DFT results

crystal  space group  method  volume per atom [Å3/atom]
Pb5S5SeSn  P3m1, trigonal  PET-MAD-S 1.6 (machine-learned potential)  26.9